Simulation summary

crystal & theory & remark & longest intra-adsorbate Mo-C bond length [angstrom] \\
\hline
MoH2Cp2 adsorbed on Mo(111) & rev-vdW-DF2 & an adsorbate's ring lies on the surface, and has nearly left its metal; some starts fell apart, so it may be short-lived & 2.62 \\